Calculated properties

compound & space group & case & theory & remark & result \\
\hline
initially bare Ru(10-10), then modified (added O: 13.1 per nm²) & - & recoil ejection of RuO from the surface, kick along the outward normal to the group RuO as a whole with ligands that it shared with its neighbours, which has 8 Ru-Ru, 2 Ru-O and 2 O-Ru bonds to the surface and whose Ru lies 1.59 Å below the highest atom, 0.92 nm² cell at 0 K, one trajectory after a recoil of 10.74 eV & r2SCAN molecular dynamics & - & rise in potential energy 146.07 fs into the simulation 8.57 eV; rise in potential energy 200.06 fs into the simulation 8.47 eV \\
H-covered Si0.25Ge0.75(001)-2×1, strained to the lattice of Si (−3.0%) & - & reaction H* + H* → H2(g) (recombinative desorption) at neighbouring atoms of two dimers in one row (Si-H and Si-H), 2.36 nm² supercell & r2SCAN+rVV10 & one random arrangement of the alloy & μ$_z$(TS) − μ$_z$(initial surface) per cell with z pointing out of the surface -0.04 e Å; reaction-induced change in the cell's outward surface dipole, with any gaseous byproduct removed, relative to the surface before the step -0.04 e Å \\
amorphous In-Ga oxide (In:Ga = 2:1) & - & O atom (bonded to 3 In and 1 Ga; 3.71 Å from the defect) at interstitial H (charge -1; as a hydroxyl; nearest metals In at 2.8 Å, In at 2.8 Å, In at 3.0 Å, In at 3.0 Å and In at 3.2 Å) & HSE06 on r2SCAN geometries & such values missed their lab check; a learned potential made the glass; metals trap two of the electrons, and in HSE06 such forms are almost never as stable as charge +1; includes a lasting rearrangement of the glass & electric quadrupole coupling constant C_Q of the O-17 nucleus 1.52 MHz \\
dissociation of adsorbed AlH(CH$_3$)$_2$ into adsorbed AlH(CH$_3$) and CH$_3$ on I-precovered, Al-terminated θ-CuAl$_2$(001) (6.8 I/nm²) & - & surface cell area 1.46 nm² & r2SCAN+rVV10//rev-vdW-DF2 & the same calculation in rev-vdW-DF2 missed its lab check on clean surfaces' barriers; the surface itself rearranges; an adsorbed state may be short-lived & forward barrier E$_a$,fwd, referenced to the adsorbed reactant 0.97 eV \\
amorphous In-Ga oxide (In:Ga = 1:2) & - & H atom (of a hydroxyl; nearest O at 1.007 and 1.53 Å; its O has Ga at 2.09 Å (which has 5 O), In at 2.23 Å (5 O), In at 2.35 Å (6 O)) at interstitial H (charge +1; as a hydroxyl; nearest metals Ga at 2.3 Å, In at 2.4 Å, In at 2.6 Å, Ga at 2.7 Å and In at 2.9 Å) & HSE06 on r2SCAN geometries & such values missed their lab check, which had only other elements; a learned potential made the glass & ²H quadrupolar coupling constant (C_Q) 0.168 MHz; asymmetry parameter η of the electric field gradient tensor 0.12 \\
β-Si3N4(0001) with 6.0 NH2 and 6.0 NH per nm² & - & band of the symmetric C-H stretch of CH2 bonded to C and N (mixed with the symmetric C-H stretch of CH3 bonded to N; one mode per cell) at the reacting site before the step N-Hf(NH2)(NEtMe)2* + NH3 → N-Hf(NH2)2(NEtMe)* + HNEtMe (earlier: Hf(NEtMe)4 binds at N-H and loses NEtMe as HNEtMe, then NH3 replaces the grafted group's NEtMe with NH2, releasing HNEtMe), 1.5 nm² cell & DFT-PBEsol & not checked against measurements; rough, from few k-points & infrared intensity per cell, sum of the two in-plane polarizations 200 km/mol \\
an extra Ge atom in amorphous Ta2O5 & - & Fermi level at mid-gap & HSE06 on r2SCAN geometries & not checked against measurements; a learned potential made the glass & lowest-energy charge state 4 e \\
amorphous-phase Hf$_2$Si$_2$O$_5$N$_2$ & - & one H2 molecule, min.-energy site, 1 cell, d(center–nearest atom) = 2.18 Å in pristine glass, min. contact d(H···Hf) = 2.20 Å & r2SCAN+rVV10 & not checked against measurements; a learned potential made the glass & solution energy (relative to the free gas, negative if bound) -0.12 eV; E$_{sol}$(with ZPE) − E$_{sol}$(without ZPE) 0.16 eV \\
m-hafnium oxide & - & defect pair of a lutetium dopant on a hafnium site and a silicon dopant on a hafnium site, net charge -1 e & DFT-r2SCAN & such values missed their lab check & initial-state shift in O 1s core-electron binding energy (ΔCEBE) from its perfect-crystal value, for a single atom 3.1 Å from the defect center -0.71 eV; initial-state shift in O 1s core-electron binding energy (ΔCEBE) from its perfect-crystal value, for a single atom 3.4 Å from the defect center -0.32 eV; initial-state shift in O 1s core-electron binding energy (ΔCEBE) from its perfect-crystal value, for a single atom 3.7 Å from the defect center -0.97 eV; initial-state shift in O 1s core-electron binding energy (ΔCEBE) from its perfect-crystal value, for a single atom 3.8 Å from the defect center -0.35 eV; initial-state shift in O 1s core-electron binding energy (ΔCEBE) from its perfect-crystal value, for a single atom 3.9 Å from the defect center -0.15 eV; initial-state shift in O 1s core-electron binding energy (ΔCEBE) from its perfect-crystal value, for a single atom 4.3 Å from the defect center -0.79 eV \\
lone Cu adatom at a square-microfaceted A step on Zn(0001) & - & - & transition-state theory on PBEsol with r2SCAN+rVV10's prefactor & the same calculation in r2SCAN+rVV10 missed its lab check on barriers; the adatom is metastable, as it's lower once it enters or rearranges the surface; only a scale, as the barrier is under 3 kT & terrace hopping rate per path at 25 °C 2.5e+11 s⁻¹; terrace hopping rate per path at 100 °C 3.9e+11 s⁻¹; terrace hopping rate per path at 250 °C 6.5e+11 s⁻¹; terrace hopping rate per path at 400 °C 8.7e+11 s⁻¹ \\
gaseous MoOCl(OEt) & - & name: chloro(ethoxo)oxomolybdenum & binary-encounter-Bethe (BEB) theory on G0W0 levels//ωB97X-D3(BJ) & not checked against measurements & rate coefficient for ionization by electron impact (Maxwell–Boltzmann distribution, k_BT_e = 2 eV) 3.9e-16 m³/s; rate coefficient for ionization by electron impact (Maxwell–Boltzmann distribution, k_BT_e = 3 eV) 3.3e-15 m³/s; rate coefficient for ionization by electron impact (Maxwell–Boltzmann distribution, k_BT_e = 5 eV) 2.2e-14 m³/s; rate coefficient for ionization by electron impact (Maxwell–Boltzmann distribution, k_BT_e = 10 eV) 1.2e-13 m³/s \\
amorphous InGaZnO4 of low density (5.24 g/cm³) & - & O atom (bonded to 1 In, 2 Ga and 1 Zn; 2.87 Å from the defect) at an O vacancy with one H 3.9 Å away (charge -1; as H on metal; the missing O was bonded to 2 In and 1 Ga; the metals nearest to the vacant site are In at 1.6 Å, In at 2.0 Å, In at 2.9 Å, In at 3.5 Å and Ga at 3.5 Å) & LAK on r2SCAN geometries & such values missed their lab check; a learned potential made the glass; metals trap two of the electrons, and in HSE06 such forms are almost never as stable as charge +1; the sign means little, as η is near 1 & electric quadrupole coupling constant C_Q of the O-17 nucleus 2.58 MHz \\
near-interfacial H_i defect in the a-HfO$_2$/single-layer WSe$_2$ heterostructure & - & depth of 5.6 Å in amorphous HfO$_2$ from interface 2, 1 O neighbor(s) in charge state +1, 3 Hf neighbor(s) in charge state -1 & HSE06+D3(BJ) & one site in one model; this method missed its lab check & U_eff (q = 0) -3.74 eV \\
hydroxylated hexagonal La$_2$O$_3$(0001) with a surface OH concentration of 10.0 × 10¹⁴ cm⁻² & - & reaction O-H* + O-La(OH)2* → (O)2La(OH)* + H2O (condensation; following O-H* + LaCp3 → O-La(C5H5)2* + CpH and then O-La(C5H5)2* + H2O → O-La(C5H5)(OH)* + CpH and then O-La(C5H5)(OH)* + H2O → O-La(OH)2* + CpH; the grafted La is bonded to one O and two OH of the surface), 1.20 nm² surface cell & rev-vdW-DF2//r2SCAN+rVV10 & not checked against measurements & reaction energy with products at infinite separation 1.40 eV; overall reaction energy to separated products, best site found 1.17 eV; pre-desorption reaction energy (to adsorbed products) 0.51 eV; ΔE$_{des}$ of the gaseous product 0.89 eV \\
Ta$_2$N (ditantalum nitride) & P$\bar{3}$m1, trigonal & freestanding 0.46-nm-diameter nanowire oriented along the [0001] direction, wire stoichiometry Ta$_4$N$_2$, 6 atoms in the 1D unit cell & DFT-r2SCAN & magnetic here, unlike the bulk, perhaps spuriously; another spin state competes & largest atomic moment, m$_{max}$ 0.10 μ_B; lowest site magnetic moment (largest moment taken as positive) -0.02 μ_B; net magnetic moment per 6-atom cell (sum of atomic moments) 0.19 μ_B \\
amorphous-phase GeO$_2$ & - & one NH3 molecule, at one cell's bottleneck, in a ring of 9 Ge and 9 O atoms, centred 2.01 Å from the nearest atom of the undisturbed glass, closest contact H to O 2.07 Å, at the transition state & r2SCAN+rVV10 & a learned potential made the glass; a lower path may be missing & ω$_{harm}$ of the guest (7th highest mode, fixed host) 620 cm^-1; ω$_{harm}$ of the guest (8th highest mode, fixed host) 550 cm^-1; ω$_{harm}$ of the guest (9th highest mode, fixed host) 350 cm^-1; ω$_{harm}$ of the guest (10th highest mode, fixed host) 200 cm^-1; ω$_{harm}$ of the guest (11th highest mode, fixed host) 190 cm^-1 \\
single In adatom on monolayer MoSe$_2$ & - & - & DFT-PBEsol & the same calculation in r2SCAN+rVV10 missed its lab check on metal adatoms & E$_{ads}$ (vs. isolated atom, negative = bound) -1.207 eV \\
reaction CoCp(CO)2* → Co(CO)2* + (Cp)* on Si-terminated CoSi2(111) precovered with 5.4 CH3 per nm² & - & surface cell area 1.49 nm² & r2SCAN+rVV10//rev-vdW-DF2 & the same calculation in rev-vdW-DF2 missed its lab check on clean surfaces' barriers; the surface itself rearranges; DFT didn't follow the whole path; the clean surface's value is doubtful & transition-state energy relative to that on the clean surface, both referenced to the gas phase -0.04 eV \\
bare AlN(10-10) & - & surface N atom (bonded to 3 Al, and to Hf of the adsorbate; level with the adsorbate-free surface's top heavy atom) beside intact adsorbed Hf(NMe2)4, coverage 0.59 per nm² & HSE06 ΔSCF on r2SCAN+rVV10 geometries & its lab check passed, but had no case like this; partly dissociated, with a bond stretched by over 18% & N 1s core ionization energy (relative to the vacuum level of the surface with no adsorbate, calibrated using one experimental peak) 400.92 eV; N 1s BE shift from the substrate signal -0.20 eV \\
AlN:Zn,Hf (8.33 and 8.33 cat%, respectively), layered hexagonal structure with the layers fixed flat & - & lattice-matched in plane to wurtzite (0001), biaxially strained by -3%, one SQS supercell (Al$_{40}$Zn$_4$Hf$_4$N$_{48}$) & DFT (LDA) & not checked against measurements & lattice parameter a 3.049 angstrom; cell parameter c 4.683 angstrom \\
near-surface H diffusion into the Al-terminated NiAl(100) slab & - & 10.6 H/nm² adlayer (7/cell), weakest-bound atom, subsurface ≤ 2.15 Å deep → 2.15–4.3 Å deep, most stable site of each range, rest on the surface & r2SCAN+rVV10 on rescaled rev-vdW-DF2 geometries & not checked against measurements & overall activation energy (no ZPE) 0.87 eV \\
α-quartz silica & - & defect pair of a sulfur dopant on an oxygen site and a tin dopant on a silicon site, total magnetization (μB): 0 for q = +2, 1 for q = +1, metastable minimum for q = +2 & DFT-r2SCAN & it has rearranged away from the named sites; one charge is never the lowest (negative U); one charge would lose its carrier to a band; one vibration describes it poorly; such barriers missed their lab check, and real ones can be far lower & classical barrier for hole capture at charge state +1 (configuration-coordinate diagram) 1.60 eV \\
non-crystalline In–Ga–Zn oxide with [In]:[Ga]:[Zn] = 3:2:1 & - & In atom (bonded to 6 O; 3.94 Å from the defect) at an O vacancy (charge +2; the missing O was bonded to 1 In and 2 Ga; nearest metals In at 2.2 Å, Ga at 2.4 Å, Ga at 3.2 Å, In at 3.7 Å and Ga at 3.8 Å) & DFT-r2SCAN & such values missed their lab check, which had only other elements; a learned potential made the glass & ¹¹⁵In C_Q -149 MHz; asymmetry parameter η of the electric field gradient tensor 0.80 \\
*MoOCl$_4$ → *MoCl$_4$ + *O on CH$_3$*-precovered Mo(321), 7.2 CH$_3$* nm⁻² & - & surface cell area 1.11 nm² & r2SCAN+rVV10//rev-vdW-DF2 & the same calculation in rev-vdW-DF2 missed its lab check on clean surfaces' barriers; the barrier may be too high, as the path starts above the reactants' lowest state; the layer rearranges into a higher form than its reference, and a lower one may exist; the search may have missed a lower arrangement of the layer; any barrier to entering the layer is left out & apparent activation energy relative to the gas-phase reactant -2.17 eV \\
non-crystalline In–Ga–Zn oxide with [In]:[Ga]:[Zn] = 4:1:1 & - & O atom (bonded to 4 In; 2.68 Å from the defect) at an O vacancy holding two H (charge 0; as two H on metals; the missing O was bonded to 3 In; nearest metals In at 2.1 Å, In at 2.2 Å, In at 2.2 Å, In at 3.0 Å and In at 3.4 Å) & HSE06 on r2SCAN geometries & such values missed their lab check; a learned potential made the glass & electric quadrupole coupling constant C_Q of the O-17 nucleus 2.17 MHz \\
gas-phase oxygen transfer Ir(C2H4)(acac) + N2O → IrO(C2H4)(acac) + N2 & - & acac: acetylacetonate & PW6B95-D3(BJ)//ωB97X-D3(BJ) & the same calculation in ωB97M-V missed its lab check on activation energies; strong spin-orbit coupling is left out; a far lower saddle may exist & activation enthalpy ΔH‡ at 298 K for the triplet pathway from isolated reactants 78.6 kJ mol⁻¹ \\
SiH$_2$I$_2$ adsorbed on Si-terminated MnP-type RhSi(011) (axes b < a < c) precovered with 15.2 F per nm² & - & surface cell area 1.58 nm² & RPBE//rev-vdW-DF2 & the same calculation in rev-vdW-DF2 missed its lab check on clean surfaces; the surface itself rearranges; the layer rearranges into a lower form than its reference; an adsorbed state may be short-lived; it may split as it lands; the layer has a lower arrangement that the search missed; may include a further rebuilding of the surface; the layer is metastable; it binds differently on the clean surface & ΔΔE_ads vs. clean surface (positive = weaker binding) -0.13 eV \\
OH–Si(111) with one OH on every atop site & - & band of the Si-O stretch of O bonded to Hf and Si (mixed with the bend of OH bonded to Si; one mode per cell) at the reacting site after the step O-H* + HfCl4 → O-HfCl3* + HCl, cell area 1.2 nm² & DFT-PBEsol & not checked against measurements; an idealized termination; the product may have lower forms; rough, from few k-points & infrared intensity per cell, sum of the two in-plane polarizations 400 km/mol \\
non-crystalline In–Ga–Zn oxide with [In]:[Ga]:[Zn] = 5:1:3 & - & O atom (bonded to 1 In and 3 Zn; 3.88 Å from the defect) at interstitial H (charge -1; as a hydroxyl; nearest metals In at 2.3 Å, Zn at 2.5 Å, In at 2.5 Å, In at 2.7 Å and Zn at 3.0 Å) & DFT-r2SCAN & such values missed their lab check; a learned potential made the glass; metals trap two of the electrons, and in HSE06 such forms are almost never as stable as charge +1; includes a lasting rearrangement of the glass & electric quadrupole coupling constant C_Q of the O-17 nucleus 3.54 MHz; asymmetry parameter η of the electric field gradient tensor 0.62 \\
Ge (germanium) & - & vanadium substitutional, at the measured lattice, charge -1, spin 1, about Td symmetry, nucleus: Ge with 3 Ge at 2.44 Å and 1 V at 2.47 Å, 2.47 Å from the atom with the most spin, mean of 4 alike & DFT-HSE06 & the isotropic part lacks core polarization & ⁷³Ge Fermi contact hyperfine interaction 26.6 MHz; ⁷³Ge dipolar hyperfine constant T (A∥ = a$_{iso}$ + 2T) 1.11 MHz \\
elementary step CH$_3$C(O)$_2$CHC(CH)O* + * → CH$_3$C(O)$_2$CHC(C)O* + H* on Rh(100) & - & - & optB88-vdW//rev-vdW-DF2 & not checked against measurements & reaction energy at infinite separation of the adsorbed species 0.04 eV \\
amorphous GaZnO_x (Ga/Zn = 1/1) & - & Zn atom (bonded to 4 O; 3.72 Å from the defect) at an O vacancy holding one H (charge +1; as H on metal; the missing O was bonded to 1 Ga and 3 Zn; nearest metals Ga at 1.9 Å, Zn at 2.1 Å, Zn at 2.7 Å, Ga at 2.8 Å and Zn at 3.1 Å) & HSE06 on r2SCAN geometries & such values missed their lab check; a learned potential made the glass & ⁶⁷Zn quadrupolar coupling constant C_Q -15.9 MHz \\